{"formula": "HoEu2Rh2Ge3", "sg": "Cmcm", "xc": "PBE+U", "formation enthalpy [eV atom⁻¹]": -0.73}
{"formula": "LaYIn2O6", "sg": "P3m1", "xc": "WC", "remark": "doubtful: it includes the strain energy of another functional's geometry", "formation enthalpy [eV atom⁻¹]": -2.54}
{"formula": "MoAl5", "sg": "P6322", "xc": "WC", "formation enthalpy [eV atom⁻¹]": -0.24}
{"formula": "Al6P5As", "sg": "C222", "xc": "SCAN", "remark": "doubtful: it includes the strain energy of another functional's geometry", "formation enthalpy [eV atom⁻¹]": -0.73}
{"formula": "Cd4ZnHgSe2Te4", "sg": "P3m1", "xc": "PET-OMAD-S (machine-learned potential)", "formation enthalpy [eV atom⁻¹]": -0.37}
{"formula": "NaAgCl2", "sg": "R-3m", "xc": "GGA-PBE", "formation enthalpy [eV atom⁻¹]": -1.13}
{"formula": "NiCu", "sg": "P-6m2", "xc": "r²SCAN", "formation enthalpy [eV atom⁻¹]": 0.05}
{"formula": "K2IBr", "sg": "P4/mmm", "xc": "PET-OMat-S (machine-learned potential)", "formation enthalpy [eV atom⁻¹]": -1.72}
{"formula": "Mn2OS", "sg": "R-3m", "case": "spins ferromagnetic", "xc": "LDA", "formation enthalpy [eV atom⁻¹]": -0.95}
{"formula": "In2PSb", "sg": "P4/mmm", "xc": "PET-MAD-S 1.6 (machine-learned potential)", "formation enthalpy [eV atom⁻¹]": 0.02}
{"formula": "Cu2MnGaTe4", "sg": "I-4", "xc": "PET-OMat-S (machine-learned potential)", "formation enthalpy [eV atom⁻¹]": -0.20}
{"formula": "MgNi2O4", "sg": "Fd-3m", "xc": "GGA-PBEsol", "formation enthalpy [eV atom⁻¹]": -1.39}
{"formula": "Zr4TiO10", "sg": "Immm", "xc": "SevenNet-l3i5 (machine-learned potential)", "formation enthalpy [eV atom⁻¹]": -3.16}
{"formula": "PdCo2NiSi8", "sg": "C2/m", "xc": "GGA-PBEsol", "formation enthalpy [eV atom⁻¹]": -0.50}
{"formula": "Cs3Bi", "sg": "P63/mmc", "xc": "r²SCAN", "formation enthalpy [eV atom⁻¹]": -0.43}
{"formula": "HfZr4Se10", "sg": "R-3m", "xc": "GGA-PBEsol", "remark": "doubtful: it includes the strain energy of another functional's geometry", "formation enthalpy [eV atom⁻¹]": -1.02}
{"formula": "NaCa2Nb3O10", "sg": "P4/mmm", "xc": "r²SCAN", "formation enthalpy [eV atom⁻¹]": -2.94}
{"formula": "MgB2TiO6", "sg": "R-3", "xc": "MACE-MPA-0 (machine-learned potential)", "formation enthalpy [eV atom⁻¹]": -2.84}
{"formula": "V2Nb2MoC5", "sg": "R-3m", "xc": "MACE-MPA-0 (machine-learned potential)", "formation enthalpy [eV atom⁻¹]": -0.34}
{"formula": "LaAgBiSb", "sg": "P4/nmm", "xc": "MACE-MPA-0 (machine-learned potential)", "formation enthalpy [eV atom⁻¹]": -0.71}
{"formula": "LaYRu6Sn4", "sg": "P6/mmm", "xc": "vdW-DF2", "formation enthalpy [eV atom⁻¹]": 0.03}
{"formula": "FeAgGa2", "sg": "Amm2", "xc": "MACE-MPA-0 (machine-learned potential)", "formation enthalpy [eV atom⁻¹]": 0.08}
{"formula": "IrPdNi2Si4", "sg": "Pm", "xc": "r²SCAN", "remark": "doubtful: it includes the strain energy of another functional's geometry", "formation enthalpy [eV atom⁻¹]": -0.54}
{"formula": "MgCd2ZnO4", "sg": "P3m1", "xc": "GGA-PBE", "formation enthalpy [eV atom⁻¹]": -1.53}
{"formula": "BAlAsSb", "sg": "R3m", "xc": "PET-OMAD-S (machine-learned potential)", "formation enthalpy [eV atom⁻¹]": 0.05}
{"formula": "Hf5C2N3", "sg": "R-3m", "xc": "LAK", "formation enthalpy [eV atom⁻¹]": -1.59}
{"formula": "Sr2TiPbO6", "sg": "P4/mmm", "xc": "GGA-PBE", "remark": "doubtful: it includes the strain energy of another functional's geometry", "formation enthalpy [eV atom⁻¹]": -2.31}
{"formula": "InAu3Se2", "sg": "Pmmm", "xc": "PBE+D4", "remark": "doubtful: it includes the strain energy of another functional's geometry", "formation enthalpy [eV atom⁻¹]": 0.34}
{"formula": "TlCuI3", "sg": "P63/mmc", "xc": "GGA-PBE", "formation enthalpy [eV atom⁻¹]": -0.39}
{"formula": "InBPAs", "sg": "Pmm2", "xc": "PBE+D3(BJ)", "remark": "doubtful: it includes the strain energy of another functional's geometry", "formation enthalpy [eV atom⁻¹]": 0.15}
{"formula": "BaPbTi2O6", "sg": "P4/mmm", "xc": "SevenNet-l3i5 (machine-learned potential)", "formation enthalpy [eV atom⁻¹]": -2.68}
{"formula": "ScNbTe4", "sg": "P-6m2", "xc": "r2SCAN+SOC", "remark": "doubtful: it includes the strain energy of another functional's geometry", "formation enthalpy [eV atom⁻¹]": -0.67}